## SrLiNaBr4 in No. 8
PET-OMAD-S (machine-learned potential) results
E_f: -1.88 eV per atom

## strontium nitride chloride in No. 166
LAK results
remark: doubtful: it includes the strain energy of another functional's geometry
E_f: -1.68 eV per atom

## ordered Hg0.5Cd0.5S0.75Se0.25 in No. 156
PET-OMat-S (machine-learned potential) results
E_f: -0.38 eV per atom

## sodium peroxide in No. 194
HSE06 hybrid DFT results
remark: doubtful: it includes the strain energy of another functional's geometry
E_f: -1.08 eV per atom
measured: Na2O2 (P-62m): formation enthalpy = -510.9 kJ/mol (298 K)

## Al3Ga3P4As2 in No. 25
rSCAN results
remark: doubtful: it includes the strain energy of another functional's geometry
E_f: -0.61 eV per atom

## AgZrCd in No. 194
TM results
E_f: -0.12 eV per atom

## MgPtIn in F-43m
PET-OMAD-S (machine-learned potential) results
E_f: -0.56 eV per atom

## VTlCs2Se4 in No. 121
r2SCAN meta-GGA results
E_f: -1.08 eV per atom

## Hf3VPt4 in I4mm
OFR2 results
E_f: -0.76 eV per atom

## ordered Cd0.5Hg0.5Te in No. 25
r2SCAN meta-GGA results
E_f: -0.38 eV per atom

## NiPtCo2Mo2 in No. 123
r2SCAN meta-GGA results
E_f: 0.20 eV per atom

## Mg3STe2 in P-3m1
MS-B86bl results
E_f: -0.98 eV per atom

## Co5Al4Sn in P4/mmm
MACE-MPA-0 (machine-learned potential) results
E_f: -0.43 eV per atom

## Ni2NbCd in No. 123
BEEF-vdW results
E_f: -0.07 eV per atom

## PbGa2HgCl4 in No. 12
r2SCAN meta-GGA results
E_f: -0.86 eV per atom

## AuRb2Br in No. 63
DFT (PBEsol) results
E_f: -1.00 eV per atom

## ordered Zn0.25Cd0.5Hg0.25Se in No. 8
GAM results
E_f: -0.40 eV per atom

## Hg3ZnS2Se2 in Cmm2
DFT-LDA results
E_f: -0.37 eV per atom

## MgAu2SiTe4 in No. 82
WC results
E_f: -0.04 eV per atom

## ordered Mg0.2Cd0.4Hg0.4S in No. 44
DFT-LDA results
remark: doubtful: it includes the strain energy of another functional's geometry
E_f: -0.66 eV per atom

## SnHfTe4 in No. 156
r²SCAN+D3(BJ) results
E_f: -0.55 eV per atom

## ZnMg2N2 in No. 12
SevenNet-l3i5 (machine-learned potential) results
E_f: -0.48 eV per atom

## InB3Sb2As2 in No. 8
r2SCAN meta-GGA results
E_f: 0.33 eV per atom

## ZnZr2Mg2 in No. 139
DFT (PBEsol) results
E_f: -0.10 eV per atom

## Cd5OSe4 in No. 119
MACE-MPA-0+D3(BJ) (machine-learned potential) results
E_f: -0.66 eV per atom

## ordered In2As0.5P0.5Bi in No. 82
DFT (PBEsol) results
E_f: -0.05 eV per atom

## Ti3ReCo2 in P4/mmm
r²SCAN+rVV10 results
E_f: -0.37 eV per atom

## ordered In0.2Ga0.8P in No. 160
PET-MAD-S 1.6+D3(BJ) (machine-learned potential) results
E_f: -0.46 eV per atom

## Ga3Rh3WV2Ti3 in No. 44
DFT-LDA results
remark: doubtful: it includes the strain energy of another functional's geometry
E_f: -0.37 eV per atom

## ordered BaSe0.25S0.5Te0.25 in No. 47
rev-vdW-DF2 results
E_f: -2.10 eV per atom

## Co4Zr3Ge4 in No. 71
r²SCAN+rVV10 results
E_f: -0.61 eV per atom

## ordered Zn0.25Hg0.75S in No. 160
rSCAN results
remark: doubtful: it includes the strain energy of another functional's geometry
E_f: -0.37 eV per atom